We ran r2SCAN+rVV10//rev-vdW-DF2 on the bond-breaking step CH3CH2I* → CH2CH2I* + H* on oxygen-precovered molybdenum (110), 10.7 O nm⁻² (1.12 nm² cell) (remark: the same calculation in rev-vdW-DF2 missed its lab check on clean surfaces' barriers; the layer rearranges into a higher form than its reference, and a lower one may exist; the layer rearranges into a lower form than its reference; the layer has a lower arrangement that the search missed; the barrier may be too high, as the path starts above the reactants' lowest state; further bonds break past the saddle) and found that its reverse activation energy relative to the separately adsorbed products is 0.93 eV. When the reaction SiH3CH3* → CH3* + SiH3* on Si-terminated tetragonal MoSi2(112) precovered with 3.6 (Cp) per nm² (1.65 nm² cell) is calculated with r2SCAN+rVV10//rev-vdW-DF2 (remark: the same calculation in rev-vdW-DF2 missed its lab check on clean surfaces' barriers; the layer rearranges into a higher form than its reference, and a lower one may exist; the barrier may be too high, as the path starts above the reactants' lowest state; the search may have missed a lower arrangement of the layer), the reverse activation energy relative to the separately adsorbed products is 2.83 eV. When the elementary step CH3OH* → CH2OH* + H* on Ru(0001) precovered with 1.9 cyclopentadienyl groups per nm² (1.59 nm² cell) is calculated with RPBE//rev-vdW-DF2, the reverse activation energy relative to the separately adsorbed products is 0.81 eV. We ran RPBE//rev-vdW-DF2 on bond cleavage in SiH4* to yield SiH3* and H* on Ir(211) with an acetylacetonate adlayer of 1.6 ligands nm⁻² (1.82 nm² cell, acac: acetylacetonate) (remark: a bond is so stretched that an adsorbate may be little more than its pieces; the layer rearranges into a higher form than its reference, and a lower one may exist; an adsorbed state may be short-lived; the layer has a lower arrangement that the search missed; counts from the reactant's rearranged layer; the search may have missed a lower arrangement of the layer; the saddle is mainly another motion than the bond's breaking; further bonds break past the saddle) and found that its reverse activation energy relative to the separately adsorbed products is 3.63 eV. When the reaction SiH4* + F* → SiH3* + HF* on Si-terminated NbSi2(10-12) precovered with 16.3 F per nm² (1.53 nm² cell) is calculated with RPBE//rev-vdW-DF2 (remark: the surface itself rearranges; the layer rearranges into a higher form than its reference, and a lower one may exist; the layer has a lower arrangement that the search missed; may include a further rebuilding of the surface; only an estimate, as no saddle converged), the reverse activation energy relative to the separately adsorbed products is 1.15 eV. We ran optB88-vdW//rev-vdW-DF2 on Si3H8* dissociation into SiH3SiH2SiH2* and H* on Si-terminated Mo3Si(110) with 8.9 preadsorbed Cl atoms per nm² (1.35 nm² cell) (remark: the same calculation in rev-vdW-DF2 missed its lab check on clean surfaces' barriers; the surface itself rearranges; the layer rearranges into a higher form than its reference, and a lower one may exist; an adsorbed state may be short-lived; the barrier may be too high, as the path starts above the reactants' lowest state; the saddle has no imaginary mode on a rigid slab; the barrier may be too low, as DFT didn't follow the whole path) and found that its reverse activation energy relative to the separately adsorbed products is 1.20 eV. We ran r2SCAN+rVV10//rev-vdW-DF2 on the reaction SiH3CH3* → CH3* + SiH3* on Si-terminated tetragonal WSi2(112) precovered with 18.5 W per nm² (1.24 nm² cell) (remark: the same calculation in rev-vdW-DF2 missed its lab check on clean surfaces' barriers; an adsorbed state may be short-lived; the layer is metastable; only an estimate, as no saddle converged; further bonds break past the saddle; the top lies below the separated reactants or products) and found that its reverse activation energy relative to the separately adsorbed products is 1.10 eV.